r2SCAN predicts that SrPtSbO6 [P312] (remark: may be too low, without LO-TO splitting) has a high-frequency edge of the phonon DOS of 666 cm⁻¹.
HSE06+SOC gives holes in Bi2Sn3Te2S4 [R-3m] a thermopower at 900 K for a doping level of 1e+18 cm⁻³ of 15 uV/K, a thermopower at 900 K for a doping level of 1e+19 cm⁻³ of 64 uV/K, a thermopower at 900 K for a doping level of 1e+20 cm⁻³ of 213 uV/K and a thermopower at 900 K for a doping level of 1e+21 cm⁻³ of 78 uV/K.
r2SCAN gives MgZn2O3 [No. 44] a peak center of the strongest Raman line of 168 cm⁻¹, a percentage of the total Raman spectral area in the strongest line of 35, a scattering efficiency of the strongest Raman-active phonon of 11 ×10⁻⁹ per cm per sr, a Raman efficiency (total) of 31 ×10⁻⁹ per cm per sr and an average electronic permittivity ε_el of 3.70.
r2SCAN+SOC predicts that free carriers (electrons) in SrAg2F8 [No. 97] has a thermopower at room temperature for a doping level of 1e+18 cm⁻³ of -729 uV/K, a thermopower at room temperature for a doping level of 1e+19 cm⁻³ of -530 uV/K, a thermopower at room temperature for a doping level of 1e+20 cm⁻³ of -333 uV/K and a thermopower at room temperature for a doping level of 1e+21 cm⁻³ of -142 uV/K.
r2SCAN+rVV10 gives CuSe2Br [No. 14] an average phonon frequency of the Cu atoms of 130 cm⁻¹, an average phonon frequency of the Se atoms of 147 cm⁻¹ and an average phonon frequency of the Br atoms of 106 cm⁻¹.
r2SCAN+U predicts that NiSO4·H2O [No. 15] has a NN H–O separation of 0.99 angstrom, a NN S–O separation of 1.47 angstrom and a NN Ni–O separation of 2.04 angstrom.
HSE06+SOC predicts that holes in MoTeO6 [R-3] has a maximum S²σ/τ at room temperature of 21 ×10¹⁰ W/(m K² s), a maximum S²σ/τ at 600 K of 43 ×10¹⁰ W/(m K² s) and a maximum S²σ/τ at 900 K of 58 ×10¹⁰ W/(m K² s).
r2SCAN and r2SCAN+rVV10 predicts that TbAgTe2 [No. 113] (remark: signs depend on the cell's orientation) has a linear electro-optic coefficient r41 of 1.15 pm/V and a linear electro-optic coefficient r63 of 0.33 pm/V.
r2SCAN gives Li3Sb [Fm-3m] a static ε_r of 21.8.
r2SCAN gives BaPtSb [No. 187] an a-axis resistivity at room temperature of 30 micro-ohm cm and a c-axis resistivity at room temperature of 360 micro-ohm cm.
r2SCAN predicts that SrIr2In2 [No. 139] has a plasma frequency along the a axis of 4.1 eV and a Drude plasma energy ħω_p in the c direction of 5.0 eV.
r2SCAN predicts that Ni2Si [No. 62] has a Ni RMS displacement per axis at 298 K of 0.074 angstrom and a Si RMS displacement per axis at 298 K of 0.076 angstrom.
r2SCAN gives BaCuMgF7 [P21/c] (at 300 K) a median mean free path Λ of thermal energy carriers of 28 nm, a median speed of heat-carrying phonons of 2.6 km s⁻¹ and a thermal-conductivity-weighted median phonon lifetime of 10 ps.
r2SCAN and HSE06 gives CoAl2Cr3S8 [No. 160] a high-frequency dielectric constant of 8.48, a lattice contribution to the permittivity ε_latt of 3.21, an index of refraction of 2.91, a birefringence Δn of 0.000, a reflectivity below the band gap of 0.239 and an electronic polarizability of 41.9 Å³ per formula unit.
r2SCAN gives YHSe [P-6m2] a powder d_eff of 7.27 pm/V, a d_max for E(2ω) ∥ E(ω) of 10.5 pm/V and a Miller's delta of 0.023 pm/V.
r2SCAN+SOC predicts that positive charge carriers (holes) in spinel Zr3N4 (remark: The undoped crystal's own electrons and holes change the coefficient by 10 μV/K or more up to 10¹⁸ per cm³ at 900 K, and the second set's often at heavier doping and lower temperature too. Those values hang on the gap, and on giving electrons and holes the same relaxation time. r2SCAN usually makes a gap too narrow. HSE06 gives these bands a gap of 1.59 eV) has a thermopower at 900 K for a doping level of 1e+18 cm⁻³ of 395 uV/K, a thermopower at 900 K for a doping level of 1e+19 cm⁻³ of 570 uV/K, a thermopower at 900 K for a doping level of 1e+20 cm⁻³ of 380 uV/K and a thermopower at 900 K for a doping level of 1e+21 cm⁻³ of 192 uV/K.
r2SCAN gives Li2TeO4 [No. 91] (temperature: 600 K) a phonon frequency below which 50% of the heat is carried for a grain size of 100 nm of 58 cm⁻¹ and a phonon frequency below which 90% of the heat is carried for a grain size of 100 nm of 195 cm⁻¹.
r2SCAN gives Ta2O5 [No. 8] a cohesive energy per atom with spin-orbit coupling (SOC) of 7.21 eV atom⁻¹. Experiment gives Ta2O5 (rhombic) a cohesive energy of 7.1745 eV per atom (0 K).
r2SCAN+SOC predicts that positive charge carriers (holes) in CaAu2(SO4)4 [No. 12] (remark: The holes are so heavy that they may hop rather than move in bands, which the calculation assumes) has a thermopower at 900 K for a doping level of 1e+18 cm⁻³ of 818 uV/K, a thermopower at 900 K for a doping level of 1e+19 cm⁻³ of 620 uV/K, a thermopower at 900 K for a doping level of 1e+20 cm⁻³ of 421 uV/K and a thermopower at 900 K for a doping level of 1e+21 cm⁻³ of 220 uV/K.
r2SCAN+rVV10 gives PtSnSe4 [C2/m] a F_vib(50 K) of 28 meV/atom, a F_vib(100 K) of 24 meV/atom, a F_vib(200 K) of 4 meV/atom, a F_vib(298 K) of -28 meV/atom, a F_vib(600 K) of -167 meV/atom and a F_vib(1000 K) of -412 meV/atom.
r2SCAN predicts that Ca4O(PO4)2 [No. 4] has an electron–LO-phonon coupling constant α_e of 3.31, an electron polaron binding energy of 183 meV, a conduction-band polaron mass of 1.1 m₀ and an averaged LO-phonon energy E_LO of 53 meV.
r2SCAN+SOC gives Ag3Bi3TiS8 [R-3m] (remark: The undoped crystal's own electrons and holes change the coefficient by 10 μV/K or more up to 10¹⁸ per cm³ at 600 K and up to 10¹⁹ at 900 K, and the second set's often at heavier doping and lower temperature too. Those values hang on the gap, and on giving electrons and holes the same relaxation time. r2SCAN usually makes a gap too narrow. HSE06 gives these bands a gap of 0.89 eV) an intrinsic a-axis thermopower at room temperature of 724 uV/K, an intrinsic a-axis thermopower at 600 K of 378 uV/K, an intrinsic a-axis thermopower at 900 K of 268 uV/K, an intrinsic S_cc(300 K) of 630 uV/K, an intrinsic S_cc(600 K) of 377 uV/K and an intrinsic S_cc(900 K) of 283 uV/K.
r2SCAN gives AgZnPS4 [Pna21] (remark: signs depend on the cell's orientation) a SHG tensor component d33 of 19.9 pm/V, a SHG tensor component d31 of -10.5 pm/V and a SHG tensor component d32 of -8.69 pm/V.
r2SCAN+SOC predicts that BaAu2SnSeS3 [P1] (remark: The undoped crystal's own electrons and holes change the coefficient by 10 μV/K or more up to 10¹⁸ per cm³ at 900 K, and the second set's often at heavier doping and lower temperature too. Those values hang on the gap, and on giving electrons and holes the same relaxation time. r2SCAN usually makes a gap too narrow. HSE06 gives these bands a gap of 1.42 eV) has a carrier concentration n = p in the undoped material at 600 K of 2.6e+15 cm^-3 and a carrier concentration n = p in the undoped material at 900 K of 1.3e+17 cm^-3.
r2SCAN predicts that B2AsP [P-4m2] (at 600 K) has a percentage ratio of third-order to harmonic forces under classical thermal sampling of 15, a percent 4-phonon contribution to τ⁻¹ of heat-carrying phonons of 12 and a wave-like tunneling share of κ_L in percent of 0.00.
HSE06+SOC gives free carriers (electrons) in Ca(AsF6)2 [No. 115] a maximum S²σ/τ at room temperature of 3.6 ×10¹⁰ W/(m K² s), a maximum S²σ/τ at 600 K of 9.8 ×10¹⁰ W/(m K² s) and a maximum S²σ/τ at 900 K of 17 ×10¹⁰ W/(m K² s).
r2SCAN predicts that SrZrSi2O7 [No. 14] (temperature: 600 K) has a κ_lat of 1.9 W/m·K, a lattice thermal conductivity κ_l in the absence of isotopic disorder of 1.9 W/m·K, a phonon thermal conductivity for a grain size of 100 nm of 1.7 W/m·K, a thermal diffusivity due to phonons of 0.71 mm²/s, a ρc_v of 2.73 MJ/(m³ K) and a mode-heat-capacity-weighted average anharmonic linewidth as a percentage of frequency of 3.9.
r2SCAN+rVV10 gives Ba6IrP2Br3 [No. 12] an average phonon frequency of the Ba atoms of 83 cm⁻¹, an average phonon frequency of the Ir atoms of 59 cm⁻¹, an average phonon frequency of the P atoms of 200 cm⁻¹ and an average phonon frequency of the Br atoms of 78 cm⁻¹.
r2SCAN+U gives Ca2Cr2O5 [Ima2] a spontaneous polarization of 31.6 μC cm⁻², an upper bound on the polarization switching barrier of 65.5 meV/atom, an upper bound to the double-well depth of the polar distortion of 65.5 meV/atom, an ideal polarisation reversal field (upper limit) of 100 MV/cm and an energy difference ΔE (non-polar reference minus polar structure) of 65.5 meV/atom.
r2SCAN gives HoAuSn [F-43m] (remark: may be too low, without LO-TO splitting) a high-frequency edge of the phonon DOS of 159 cm⁻¹.
HSE06+SOC predicts that holes in orthorhombic BeSiN2 [Pna21] has a thermopower at room temperature for a doping level of 1e+18 cm⁻³ of 617 uV/K, a thermopower at room temperature for a doping level of 1e+19 cm⁻³ of 421 uV/K, a thermopower at room temperature for a doping level of 1e+20 cm⁻³ of 242 uV/K and a thermopower at room temperature for a doping level of 1e+21 cm⁻³ of 103 uV/K.
r2SCAN+U gives CaNiP2O7 [No. 2] (temperature: 300 K) a median mean free path Λ of thermal energy carriers of 5.6 nm, a median speed of heat-carrying phonons of 3.0 km s⁻¹ and a thermal-conductivity-weighted median phonon lifetime of 1.9 ps.